r2SCAN gives Ca2MgCu3Ga4 in P-4m2, tetragonal a states at the Fermi level of 0.42 per eV per atom.